At the r2SCAN+rVV10 level, Li₂In₂Te₃Se [#5] shows a band gap pressure coefficient of 67.7 meV/GPa, a calculated ∂E_g/∂(ln V) of -2.00 eV, a calculated dE_g^dir/d ln V of -2.00 eV and a modulus of hydrostatic compression of 29.5 GPa. According to r2SCAN+rVV10, CsHoCdTe₃ [#63] (remark: 4f levels left out) has a band gap pressure coefficient of -97.3 meV/GPa, a calculated ∂E_g/∂(ln V) of 2.04 eV, a calculated dE_g^dir/d ln V of 0.96 eV and a modulus of hydrostatic compression of 21.0 GPa. According to r2SCAN, In₂AlN₃ [#36] has a band gap pressure coefficient of 27.6 meV/GPa, a calculated ∂E_g/∂(ln V) of -4.48 eV, a calculated dE_g^dir/d ln V of -4.48 eV and a modulus of hydrostatic compression of 162 GPa. At the r2SCAN+rVV10 level, C5H5CuIN3O [C2/c] shows a band gap pressure coefficient of -21.4 meV/GPa, a calculated ∂E_g/∂(ln V) of 0.35 eV, a calculated dE_g^dir/d ln V of 0.47 eV and a modulus of hydrostatic compression of 16.4 GPa. At the r2SCAN+rVV10 level, C₂₀H₁₀Cl₂N₂O₂ [#2] shows a band gap pressure coefficient of -37.2 meV/GPa, a calculated ∂E_g/∂(ln V) of 0.60 eV, a calculated dE_g^dir/d ln V of 0.13 eV and a modulus of hydrostatic compression of 16.2 GPa. At the r2SCAN level, BiPtScO₆ [#102] shows a band gap pressure coefficient of 28.8 meV/GPa, a calculated ∂E_g/∂(ln V) of -5.34 eV, a calculated dE_g^dir/d ln V of -5.34 eV and a modulus of hydrostatic compression of 185 GPa. According to r2SCAN, Sr₅W₂N₇ [#2] has a band gap pressure coefficient of -2.0 meV/GPa, a calculated ∂E_g/∂(ln V) of 0.14 eV, a calculated dE_g^dir/d ln V of -0.39 eV and a modulus of hydrostatic compression of 71.4 GPa. According to r2SCAN+U, La₂NiGaO₆ [#12] has a band gap pressure coefficient of -23.6 meV/GPa, a calculated ∂E_g/∂(ln V) of 3.87 eV, a calculated dE_g^dir/d ln V of 0.83 eV, a volume dependence of the magnetic moment, ∂ln m/∂ln V of 1.41 and a modulus of hydrostatic compression of 164 GPa.